DFT results

| formula | functional | remark | result |
|---|---|---|---|
| cubic RuAl(100) on rhombohedral LaCuO2(01-12) | r2SCAN+rVV10 | this method failed a lab check: work of separation | work of separation 2.09 J/m² |
| rhombohedral KLaO2(0001) on orthorhombic MgSiN2(100) | r2SCAN+rVV10 | - | work of separation 0.313 J/m²; shortest distance across 3.00 Å; interface dipole -0.977 eV |
| bcc Cr(111) on orthorhombic ScSi(010) | r2SCAN+rVV10 | - | work of separation 3.09 J/m²; shortest distance across 2.46 Å; contact potential 1.07 eV |
| Co(0001) in contact with LaAlO3(10−14) | r2SCAN+rVV10 | this method failed a lab check: a work of adhesion's change between two substrates | work of separation 1.42 J/m²; work of adhesion (at most twice the metal's surface energy) 1.42 J/m²; contact angle 116 degrees |
| cubic KMgF3(100) on orthorhombic BaTiO3(100) | r2SCAN+rVV10 | - | work of separation 1.89 J/m²; shortest distance across 2.02 Å; interface dipole 1.53 eV |
| rock-salt HoS(100) on cubic GaAs(110) | r2SCAN+rVV10 | this method failed a lab check: work of separation | work of separation 1.23 J/m² |
| I41md TaP(103) on Fm-3m Cu(100), fit 2 | r2SCAN+rVV10 | - | work of separation 2.80 J/m²; shortest distance across 2.21 Å; contact potential 0.360 eV |
| Pnma LaFeO3(100) on F-43m ZnSe(110) | r2SCAN+rVV10 | - | work of separation 1.20 J/m²; shortest distance across 1.99 Å; interface dipole -1.51 eV |
| Fddd Ag2SO4(011) on Amm2 BaTiO3(010) | r2SCAN+rVV10 | - | work of separation 1.28 J/m²; shortest distance across 2.30 Å; interface dipole -0.355 eV |
| bcc Na(110) on tetragonal Hf2Ge(211), fit 4 | r2SCAN+rVV10 | - | work of separation 1.13 J/m²; shortest distance across 2.88 Å; contact potential -1.35 eV |
| fcc Au(111) on monoclinic BiO2(100) | r2SCAN+rVV10 | this method failed a lab check: work of separation | work of separation 0.467 J/m² |
| orthorhombic Co2Si(001) on hexagonal BaAgSb(10-10) | r2SCAN+rVV10 | this method failed a lab check: work of separation | work of separation 1.44 J/m² |
| hexagonal ScAl3C3(0001) on trigonal Te(10-10) | r2SCAN+rVV10 | - | work of separation 1.93 J/m²; shortest distance across 2.14 Å; interface dipole -2.37 eV |
| F-43m ZnTe(110) on F-43m CdS(110) | r2SCAN+rVV10 | - | work of separation 1.06 J/m²; shortest distance across 2.32 Å; interface dipole -0.0653 eV |
| cubic BAs(110) on fluorite CaF2(110), fit 3 | r2SCAN+rVV10 | - | work of separation 0.563 J/m²; shortest distance across 1.45 Å; interface dipole 2.28 eV |
| cubic CsF(100) on cubic PbS(100) | r2SCAN+rVV10 | - | work of separation 0.400 J/m²; shortest distance across 3.01 Å; interface dipole -1.55 eV |
| orthorhombic Ru5Si3(010) on fcc Au(111) | r2SCAN+rVV10 | - | work of separation 2.80 J/m²; shortest distance across 2.48 Å; contact potential -0.659 eV |
| R-3c InF3(01-12) on Pn-3m Cu2O(111) | r2SCAN+rVV10 | - | work of separation 1.06 J/m²; shortest distance across 1.83 Å; interface dipole -0.0236 eV |
| orthorhombic Cu2GeTe3(101) on hexagonal MoTe2(0001) | r2SCAN+rVV10 | this method failed a lab check: work of separation | work of separation 0.471 J/m² |
| Im-3m Li(111) on I4/mcm Ta2B(001) | r2SCAN+rVV10 | - | work of separation 2.30 J/m²; shortest distance across 2.29 Å; contact potential -2.61 eV |
| hexagonal TiB2(10-12) on orthorhombic PdSe2(001) | r2SCAN+rVV10 | this method failed a lab check: work of separation | work of separation 2.74 J/m² |
| 1T-PtTe2(0001) on orthorhombic Mo2C(101) | r2SCAN+rVV10 | - | work of separation 2.00 J/m²; shortest distance across 2.70 Å; contact potential 0.436 eV |
| P63/mmc ZrNi3(10-10) on Fm-3m TiC(100), fit 2 | r2SCAN+rVV10 | - | work of separation 3.33 J/m²; shortest distance across 1.98 Å; contact potential 0.167 eV |
| Sn(100) on BaO(001) (rock salt structure) | r2SCAN+rVV10 | this method failed a lab check: a work of adhesion's change between two substrates | work of separation 0.670 J/m²; work of adhesion (at most twice the metal's surface energy) 0.666 J/m²; contact angle 83.1 degrees |
| cubic RbCl(100) on monoclinic ZrO2(11-1) | r2SCAN+rVV10 | - | work of separation 0.410 J/m²; shortest distance across 2.70 Å; interface dipole -1.04 eV |
| Ag(001) in contact with brookite-type TiO2(110) | r2SCAN+rVV10 | this method failed a lab check: a work of adhesion's change between two substrates | work of separation 0.740 J/m²; work of adhesion (at most twice the metal's surface energy) 0.739 J/m²; contact angle 115 degrees |
| C15 LuIr2(110) on fcc Al(111) | r2SCAN+rVV10 | - | work of separation 4.26 J/m²; shortest distance across 2.36 Å; contact potential 0.677 eV |
| cubic MgAu(110) on orthorhombic Sb2S3(100) | r2SCAN+rVV10 | this method failed a lab check: work of separation | work of separation 0.625 J/m² |
| P63mc AlN(10-10) on P42/nmc ZrO2(001), fit 2 | r2SCAN+rVV10 | - | work of separation 2.28 J/m²; shortest distance across 1.78 Å; interface dipole -0.492 eV |
| Pa-3 PdSb2(100) on R-3 BaSnF6(11-20) | r2SCAN+rVV10 | this method failed a lab check: work of separation | work of separation 0.234 J/m² |
| trigonal Si3N4(10-10) on cubic Si(100), fit 2 | r2SCAN+rVV10 | - | work of separation 2.05 J/m²; shortest distance across 1.78 Å; interface dipole -1.33 eV |
| I41/a CaWO4(112) on P-3m1 BaMg2P2(0001), fit 2 | r2SCAN+rVV10 | - | work of separation 0.706 J/m²; shortest distance across 1.92 Å; interface dipole 0.206 eV |